Simulation summary

Calculations on a neutral Mg-on-Si antisite in Mg2Rh2Si (P4/mbm) (40-atom cell) with r²SCAN yield a DOS near EF (about ±0.4 eV) of 0.344 states/eV per atom.

With WC, we obtain for a neutral Cu-on-Ta antisite defect (CuTa) (next to 8 Al and 4 Cu) in Ta2CuAl5 (P4/mmm, tetragonal) (cell size N_atoms = 32) a DOS near EF (about ±0.4 eV) of 0.410 states/eV per atom.

With PBEsol+D3, we obtain for Ag substituting for Cu (site 1 of 2) in SrCu3 (R-3m) (8.33% Ag) a DOS near EF (about ±0.4 eV) of 0.401 states/eV per atom.

With PBEsol, we obtain for HfZr3CN2 (C2, monoclinic) a DOS near EF (about ±0.4 eV) of 0.502 states/eV per atom.

Calculations on a neutral Au vacancy in AuCuSi (F-43m) (24-atom cell) with vdW-DF2 (remark: doubtful: the cell's symmetry or starting geometry may have kept it from a lower structure) yield a DOS near EF (about ±0.4 eV) of 0.382 states/eV per atom.

With r²SCAN, we obtain for Ni3PdCu8Si4 (Immm, orthorhombic) a DOS near EF (about ±0.4 eV) of 0.338 states/eV per atom and an E_mix (ref. NiCu2Si and PdCu2Si, both I4/mmm) of 5.415 meV per atom.

With v2-sregTM, we obtain for the neutral Al vacancy (VAl) in SrTiPt2Al (I-4m2, tetragonal) (cell size N_atoms = 25) a DOS near EF (about ±0.4 eV) of 0.883 states/eV per atom.

With BEEF-vdW, we obtain for Si at the As position (SiAs) in Sc4AsTe3 (Cmmm, orthorhombic) (substitution level 1/4) a DOS near EF (about ±0.4 eV) of 0.590 states/eV per atom.

With r²SCAN, we obtain for Ti5C4O (R-3m, rhombohedral) a DOS near EF (about ±0.4 eV) of 0.369 states/eV per atom.

Calculations on Hf2Zr2S5Te3 (P1, triclinic) with vdW-DF3-opt2 yield a DOS near EF (about ±0.4 eV) of 0.222 states/eV per atom.

Calculations on Au14ZnIn (P4/mmm) with PBEsol yield a DOS near EF (about ±0.4 eV) of 0.319 states/eV per atom.

With AM05, we obtain for Zr3In2Al (P4/mmm) a DOS near EF (about ±0.4 eV) of 0.728 states/eV per atom.

With HSE06, we obtain for Sc2Co2Si (P-1, triclinic) a DOS near EF (about ±0.4 eV) of 0.560 states/eV per atom.

Calculations on WMoRu5Co (Amm2, orthorhombic) with BEEF-vdW yield a DOS near EF (about ±0.4 eV) of 0.935 states/eV per atom.

Calculations on SmNi3Ge3 (I4/mmm, tetragonal) with PBEsol+U yield a DOS near EF (about ±0.4 eV) of 0.616 states/eV per atom, a spin polarization around the Fermi energy of 15.58 % and a maximum site-projected spin moment of 5.756 Bohr magnetons.

With HSE06, we obtain for TaW4S9Te (R3m) a DOS near EF (about ±0.4 eV) of 0.132 states/eV per atom.